Simulation summary

Q: What does r2SCAN+rVV10 give for the reaction Si-H* + MoCl5 → Si-Cl* + MoHCl4 on dimerized Si(100)-(2×1) slab bearing one NH2 per dimer along one side of the row and one H per dimer along the other (1.18 nm² cell)?
A: The interatomic distance across the newly formed Si–Cl bond in the relaxed product is 2.11 Å.

Task: estimate the r2SCAN+rVV10 result for the reaction Si-H* + GeCl4 → Si-Cl* + GeHCl3 on hydrogen-passivated Si0.5Ge0.5(100)-(2×1) surface with a single H on every dimer atom (1.22 nm² cell) (remark: one random arrangement of the alloy).
Answer: interatomic distance across the newly formed Si–Cl bond in the relaxed product 2.08 Å